First-principles data

Q: What does transition-state theory with Eckart tunneling on ωB97M-V//ωB97X-D3(BJ) give for the homogeneous gas reaction NbF5 + CH3 → NbF4 + CH3F (abstraction route) (remark: not checked against measurements)?
A: The log₁₀ of the rate coefficient in cm³ molecule⁻¹ s⁻¹ at 100 °C in the high-pressure limit is -27.0, the log₁₀ of the rate coefficient in cm³ molecule⁻¹ s⁻¹ at 200 °C in the high-pressure limit is -23.9, the log₁₀ of the rate coefficient in cm³ molecule⁻¹ s⁻¹ at 300 °C in the high-pressure limit is -21.9 and the log₁₀ of the rate coefficient in cm³ molecule⁻¹ s⁻¹ at 400 °C in the high-pressure limit is -20.5.

Task: estimate the rev-vdW-DF2 result for the reaction Rh(CH2CHCH2)* → Rh* + CH2CHCH2* on Si-terminated MnP-type RhSi(011) (axes b < a < c) (remark: this method puts whole depositions too far uphill).
Answer: ΔE_r (each adsorbed species calculated separately) 0.77 eV

Q: What does r²SCAN-D4/SMD//B3LYP-D4 give for the aqueous cleavage of the Si-O bond of Si(OCH3)2(CH2OC(O)(C(CH3)(=CH2)))-OCH3 by acid hydrolysis with H3O⁺ (3 further explicit waters, etchant at 1 mol/L, associative path) (remark: this method missed its lab check; the change with temperature is unreliable; probably too high, as the hydronium must stay beside the bond)?
A: The per-bond log10 TST rate (rate in s⁻¹) for 1 M etchant at T = 80 °C is 1.9 and the per-bond log10 TST rate (rate in s⁻¹) for 1 M etchant at T = 160 °C is 2.1.

Task: estimate the B2GP-PLYP-D3(BJ)//ωB97X-D3(BJ) result for TaHF3⁺ formation from gas-phase TaH2F3 (e⁻ + TaH2F3 → TaHF3⁺ + H + 2e⁻) (remark: not checked against measurements).
Answer: 0 K thermochemical threshold energy 10.39 eV

Q: What does scalar-relativistic r²SCAN give for an isolated system of one neutral lithium atom and one neutral cesium atom (energetically most favorable electronic state identified)?
A: The energy of the HOMO with the atoms 2.4 Å apart is -2.85 eV, the energy of the HOMO with the atoms 2.6 Å apart is -2.79 eV, the energy of the HOMO with the atoms 2.8 Å apart is -2.73 eV and the energy of the HOMO with the atoms 3 Å apart is -2.68 eV.

Q: What does HSE06 ΔSCF on r²SCAN+rVV10 geometries give for a Si atom (in F2Si; bonded to 2 F, and to Si and Ge of the surface) of reacted SiF2 (inserted into a surface Ge-Si bond) on H:Si0.5Ge0.5(100)-(2×1) with both atoms of every dimer singly H-terminated (adsorbed at a surface density of 0.82 × 10¹⁴ per cm²) (remark: its lab check passed, but had no case like this; one random arrangement of the alloy; other products may be lower)?
A: The silicon 2p3/2 ionisation energy referred to the adsorbate-free surface's vacuum level after calibration against a single measured line is 106.34 eV and the Si 2p3/2 BE shift from the substrate signal is 2.34 eV.

Q: What does r²SCAN + Landauer transport give for the asymmetric 27.8° grain boundary (2 -8 7)/(-10 4 1) (Σ13) in L12 Al3Lu (remark: this method missed its lab check on pure metals' clean boundaries; a lower structure may exist)?
A: The area-specific resistance is 1.82 fΩ m², the mean electron reflectivity seen from the (2 -8 7) grain is 50.4 %, the mean electron reflectivity seen from the (-10 4 1) grain is 51.4 % and the G/A (Landauer) is 0.2804 ×10¹⁵ S/m².

Task: estimate the r²SCAN on r²SCAN+rVV10 geometries result for an N atom (in C2H6N; bonded to 2 C, and to Ga of the surface) of reacted ZrCp(NMe2)3 (split into C9H17N2Zr (on O and Zn) and C2H6N (on Ga)) on bare a-InGaZnO4 surface (adsorbed at a surface density of 0.86 × 10¹⁴ per cm²) (remark: one small patch, and a learned potential made the glass; other products may be lower).
Answer: ground-state Bader charge of N -1.25 e, Bader charge on N in the core-hole state, including the charge of the hole -1.18 e and Bader electrons gained by the adsorbate upon core-hole creation (overestimates the charge transfer) 0.25

Task: estimate the ωB97X-D3(BJ) result for the product complex of the gas-phase ligand exchange Al(CH3CH(CH3)O)(CH3)2 + SiH2Cl2 → Al(CH3)2Cl + SiH2ClOCH(CH3)2 (singlet).
Answer: Si–O distance (bond formed in the reaction) 1.70 Å and Mayer bond order for the silicon–oxygen bond established in the course of the reaction 0.89

Task: estimate the HSE06 + Boltzmann transport with a constant mean free path result for V3Ta2Si (P63/mmc) (DFT-r2SCAN optimised crystal structure) (remark: the same calculation in r2SCAN missed its lab check).
Answer: effective carrier density derived from the magnitude of the averaged Hall coefficient at 295 K 4.68 ×10²² cm⁻³ and Hall mobility per nm of mean free path at 295 K 0.960 cm2/V·s

Q: What does HSE06 on r²SCAN geometries give for an O atom (neighbours Ga at 1.91 Å (which has 3 O), In at 2.16 Å (6 O), In at 2.26 Å (5 O); 2.95 Å from the defect) at an O vacancy (charge +1; the missing O was bonded to 1 In, 2 Ga and 1 Zn; nearest metals Ga at 1.8 Å, In at 1.9 Å, Ga at 2.5 Å, Zn at 2.6 Å and Ga at 3.8 Å) in a-In–Ga–Zn–O with cation ratio In:Ga:Zn = 1:2:1 (remark: a learned potential made the glass; this form is never the stable one in HSE06)?
A: The l = 0 component of the spin population in the atom's PAW augmentation sphere is 0.006 electrons and the on-site p spin magnetisation within the PAW radius is 0.067 electrons.

Task: estimate the DFT (r2SCAN) result for an O atom (bonded to 2 In and 1 Zn; 3.82 Å from the defect) at an O vacancy holding one H (charge +1; as H on metal; the missing O was bonded to 4 In; nearest metals In at 2.0 Å, In at 2.3 Å, In at 2.6 Å, In at 2.7 Å and Ga at 3.4 Å) in a-In–Ga–Zn–O with cation ratio In:Ga:Zn = 10:1:1 (remark: not checked against measurements; a learned potential made the glass; without the cell's charged background, about 0.2 eV higher per unit of positive charge; with the core hole its sign may differ).
Answer: initial-state O 1s core-level binding energy shift relative to the O average in the defect-free film -0.61 eV and O 1s binding energy shift in the initial-state approximation, relative to the same atom without the defect -0.08 eV

Q: What does DFT (r2SCAN) give for interstitial H in rhombohedral AlLaO3 (R-3c) (q = -1)?
A: The average Bader charge of 2 La atoms 1.9 Å from the defect center is 2.03 e, the average Bader charge of 4 O atoms 2.1 Å from the defect center is -1.53 e, the average Bader charge of 4 Al atoms 2.7 Å from the defect center is 2.52 e, the average Bader charge of 2 O atoms 3.2 Å from the defect center is -1.56 e, the average Bader charge of 3 O atoms 3.3 Å from the defect center is -1.56 e and the average Bader charge of 4 La atoms 4.2 Å from the defect center is 2.14 e.

Task: estimate the ωB97M-V//ωB97X-D3(BJ) result for the Al(CH2)(CH3)2 + H2 abstraction channel of the gas-phase H + Al(CH3)3 reaction (remark: this method missed its lab check on activation energies).
Answer: enthalpy of the doublet transition state relative to the separated reactants at 298 K 28.5 kJ/mol

Task: estimate the r²SCAN+rVV10 result for Au_ad on free-standing ML 2H-MoS2 (remark: not checked against measurements).
Answer: ΔH_f(q = 0) vs fcc Au 2.78 eV

Q: What does r²SCAN-D4//ωB97X-D3(BJ) give for the dissociative attachment process e + WCl6 → Cl⁻ + WCl5 in the gas phase (remark: not checked against measurements)?
A: The 0 K thermochemical threshold energy is -1.11 eV.